First-principles data

crystal  system  method  remark  result
the reaction CH3C(C)C(CH3)CO* → CH2C(C)C(CH3)CO* + H* on Ru(10-15)  -  r²SCAN+rVV10//rev-vdW-DF2  the same calculation in rev-vdW-DF2 missed its lab check  Ea from the adsorbed reactant 0.07 eV
gas-phase dissociative ionization e⁻ + Cr(acac)3 → Cr(acac)2⁺ + acac + 2 e⁻  acac: acetylacetonato  B2GP-PLYP-D3(BJ)//ωB97X-D3(BJ)  not checked against measurements  minimum energy thermochemically required for the reaction at 0 K 9.96 eV
Ni(Me-amd)2 adsorbed on Ni-terminated δ-Ni2Si(100) (axes b < a < c) precovered with 6.4 CH3 per nm²  1.57 nm² cell, Me-amd: N,N'-dimethylacetamidinate  RPBE//rev-vdW-DF2  the same calculation in rev-vdW-DF2 missed its lab check on clean surfaces; the surface itself rearranges; the layer rearranges into a higher form than its reference, and a lower one may exist  adsorption energy E_ads (negative = bound) 1.51 eV; adsorption energy relative to that on the clean surface (positive = destabilized) 3.43 eV
AlH(CH3)(ads) on IrAl(110) with Al/Ir termination  -  rev-vdW-DF2  this method missed its lab check; a bond is so stretched that an adsorbate may be little more than its pieces  formation energy using bulk aluminum and the gas-phase CH4 molecule as references -1.83 eV